| formula | space group | case | method | result |
|---|---|---|---|---|
| SnCdMgGeO₆ | R3 | -1.5% isotropic strain within the (0001) plane | GLLB-SC | harmonic average of the effective mass of holes over crystal directions 2.046 m₀ |
| Ni₃Nb | Pmmn | - | GGA-PBEsol | density of electronic states g(E) within roughly 0.2 eV on either side of the Fermi level 0.649 states/eV per atom |